Simulation summary

FeCoNi (I4mm)
functional: PBE
electronic density of states near the Fermi level (within about 0.4 eV): 1.041 states/eV per atom
spin polarisation of the electronic states near the Fermi level: -58.95 %
largest atomic spin magnetic moment: 2.613 Bohr magnetons

Ag6InSn (P4/mmm)
functional: LDA
volume: 17.5 Å^3/atom

VGe2Sb (R3m)
functional: LDA
Debye temperature derived from elastic moduli: 258.2 K

TiMoSi2 (Pmn2_1)
functional: WC
remark: doubtful: it includes the strain energy of another functional's geometry
E_f: -0.57 eV/atom

HT-lithium cobalt dioxide, Sn-on-Co substitution, 1-in-13 doping, with +2% equibiaxial strain parallel to (0001)
functional: PBE
substitution energy E_sub: 0.23 eV

AuGa2 (Fm-3m), (111) surface, 14.1 Å film
functional: r2SCAN
remark: doubtful: it includes the strain energy of another functional's geometry
surface energy per unit area: 0.75 J/m^2

Si5Ge2Sn3 (R3m)
functional: revPBE
E_f: 0.13 eV/atom

PbSb2O6-type SrSb2O6 (P-31m), neutral O interstitial, 27-atom cell, from the pure elements
functional: PW91
remark: doubtful: it includes the strain energy of another functional's geometry
defect formation energy: 1.46 eV

InGa2N3 (Cmc2_1)
functional: PET-OMat-S (machine-learned potential)
volume: 13.0 Å^3/atom

Cd2ZnS3 (I-4m2), (100) surface, 8.1 Å film
functional: PBE
IP: 5.97 eV

cubic zirconium oxide sulfide(001) surface, 8.5 Å thin film
functional: PBEsol
average nearest-neighbor distance ⟨d_NN⟩: 2.156 Å
separation of the film's two opposite outermost atomic planes: 6.975 Å
minimum nearest-neighbour distance: 1.900 Å

Nb5C2N3 (P-6m2), neutral Nb vacancy defect (next to 6 C), 40-atom host supercell, chemical potentials taken from the elemental phases
functional: r2SCAN
remark: doubtful: it includes the strain energy of another functional's geometry
defect formation energy: 4.32 eV

hafnium(IV) oxide (HfO2) (Pbca), (001)-oriented surface, 5.1 Å thin film
functional: PBE
IP: 7.30 eV

2H β-gallium monoselenide, 2D form, N = 3 layers
functional: HSE06@PBE
IP: 5.71 eV
experimental value: GaSe (phase not stated): ionisation energy 5.4 eV

c-diindium trioxide, neutral In vacancy defect (site 1 of 2), 40-atom host supercell
functional: r2SCAN
computed widest band gap in the vicinity of the Fermi level: 1.499 eV
computed gap between the highest occupied and lowest unoccupied levels: 0.000 eV
experimental value: In2O3 (Ia-3): optical gap 3.75 eV (direct, undoped)

hcp palladium(0001) surface (P6_3/mmc), 18.5 Å thin film
functional: PBE
electronic density of states near the Fermi level (within about 0.2 eV): 2.423 states/eV per atom